Computed values

Calculations on an As atom (bonded to 1 As at 2.49 Å, 1 Ga at 2.53 Å and 2 In at 2.67 Å; 2.4 Å from the defect's centre; 6.9 Å into the In0.5Ga0.5As from the interface) at a Ga vacancy (charge +1; 8.4 Å into the In0.5Ga0.5As from the interface) in a stack of Al2O3 on As-terminated In0.5Ga0.5As(001) with PBEsol ΔSCF on HSE06 geometries (remark: atoms' shifts narrowly missed their lab check; one small model of the interface; the alloy is an ordered stand-in; atoms move off their sites) yield an As 3d chemical shift relative to the same atom in the absence of the defect of 0.45 eV, an initial-state As 3d binding energy shift relative to the same atom in the defect-free structure of 0.53 eV and a ΔE_B^final(As 3d), screening term only, vs. the same atom without the defect of -0.08 eV. Calculations on an ordered monolayer of the sulfonic acid C12H26O3S (R-SO3H → RSO3* + ½ H2, R = dodecyl) on pristine Al(111) (Γ = 4.15 molecules nm⁻², 2/cell) with BEEF-vdW on rev-vdW-DF2 geometries (remark: this kind of calculation missed its lab check; such changes were mostly too negative; a thicker slab binds a little more weakly) yield a work-function modification Δϕ due to the coating of -0.98 eV. With GGA-PBEsol, we obtain for an C interstitial at the Σ5 (210)/[001] symmetric tilt GB in NiSi2 (fluorite structure) (one solute per 1.30 nm² of boundary area) (remark: not checked against measurements; may depend strongly on the coverage; the cut leaves faces that lie above the crystal's plain ones) a solute-induced change in the work of separation per solute atom in the Rice-Wang model, lowest-energy site on either fracture surface (negative = embrittling) of 0.17 eV. Calculations on an Ir substitutional on Ga in gallium monoarsenide (spin magnetic moments of 1 and 2 μB in charge states +1 and 0, respectively) with DD-r2SCAN (remark: the spin is unsure; such values missed their lab check) yield an E_em for electron capture at q = +1 (vertical, if radiative) of 0.67 eV, an E_opt (vertical), electron photoionization to the conduction band from charge 0 of 0.93 eV, a vertical emission energy for recombination of a valence band hole with the defect in charge state 0 of 0.41 eV and a vertical optical transition energy for hole ionization at q = +1 of 0.68 eV. Calculations on non-crystalline Ti36W24N40 (generated by melt quenching) with GGA-PBEsol (remark: its elements have begun to separate, so it may depend on the cell's size; a learned potential made the glass) yield a d_min(W–W) of 2.46 angstrom, a shortest W–Ti nearest-neighbor distance of 2.55 angstrom, a shortest W–N nearest-neighbor distance of 1.90 angstrom, a d_min(Ti–Ti) of 2.57 angstrom, a shortest Ti–N nearest-neighbor distance of 1.86 angstrom and a d_min(N–N) of 2.43 angstrom. Calculations on AlI3 on the Al-terminated (110) surface of D0₂₃ ZrAl3 with r2SCAN+rVV10//rev-vdW-DF2 (remark: the same calculation in rev-vdW-DF2 missed its lab check on binding energies; some starts fell apart, so it may be short-lived) yield a harmonic Gibbs free energy of adsorption at 10 Pa and 200 °C of -1.26 eV, a harmonic Gibbs free energy of adsorption at 10 Pa and 300 °C of -1.00 eV and a harmonic Gibbs free energy of adsorption at 10 Pa and 400 °C of -0.74 eV. With DD-r2SCAN, we obtain for a vanadium substitutional on La in hexagonal lanthanum sesquioxide (spin magnetic moments of 2 and 3 μB in charge states 0 and -1, respectively) a configuration coordinate displacement ΔQ for the 0/-1 transition of 7.70 amu^½ Å and a largest shift in atomic position between the relaxed 0 and -1 charge states of 0.82 angstrom. Calculations on an extra Rh atom in amorphous SrTiO3 (charge +1, Fermi level at mid-gap, mean over cells' lowest sites) with HSE06 on r2SCAN geometries (remark: not checked against measurements; a learned potential made the glass) yield a solution energy (atomic Rh reference) of -3.60 eV.